Ca2CdPt4Ge3 [P-4m2] by revTPSS -> N(E) within ~0.2 eV of E_F 0.544 states/eV per atom
Cd₄SnTe₅ (cadmium tin telluride) [R3̄m] by DFT-LDA -> N(E) within ~0.2 eV of E_F 0.218 states/eV per atom
Ag₂Si₃ (silver silicide) [P6₃/mmc], on the lattice of Ag2Ge3 by DFT-LDA -> N(E) within ~0.2 eV of E_F 0.392 states/eV per atom
Hf2C [P-3m1] by DFT (PBEsol) -> N(E) within ~0.2 eV of E_F 0.650 states/eV per atom, average electron speed at the Fermi level 3.351 10⁵ m/s
Ti2TaMoRh2 [P4mm] by vdW-DF3-opt1 -> N(E) within ~0.2 eV of E_F 0.978 states/eV per atom
CrO2 [R3m], on the lattice of MoO2 by vdW-DF-cx -> N(E) within ~0.2 eV of E_F 0.293 states/eV per atom, average electron speed at the Fermi level 2.250 10⁵ m/s, elastic stiffness coefficient c33 5.02 GPa, ν_VRH 0.096
TaHfCSi [R3m] by r2SCAN meta-GGA -> N(E) within ~0.2 eV of E_F 0.612 states/eV per atom, average electron speed at the Fermi level 4.185 10⁵ m/s
Pd3In2Sn3 [R-3m] by HISS -> N(E) within ~0.2 eV of E_F 0.298 states/eV per atom
MoPt2 [Immm], at 8 GPa by AM05 -> N(E) within ~0.2 eV of E_F 0.588 states/eV per atom, average electron speed at the Fermi level 5.525 10⁵ m/s
FeNi4Cd3 [P4/mmm] by r2SCAN meta-GGA -> N(E) within ~0.2 eV of E_F 0.517 states/eV per atom, DOS spin polarization near E_F -28.46 %, largest local magnetic moment (spin contribution) 3.179 μ_B
PbCdSn₂Se₄ (lead cadmium tin selenide) [I4/mmm], on the lattice of PbCdSn2S4 by DFT (PBEsol) -> N(E) within ~0.2 eV of E_F 0.102 states/eV per atom
Fe₅Si (iron silicide) [Cmmm] by DFT (PBEsol) -> N(E) within ~0.2 eV of E_F 0.851 states/eV per atom, DOS spin polarization near E_F 27.65 %, largest local magnetic moment (spin contribution) 2.187 μ_B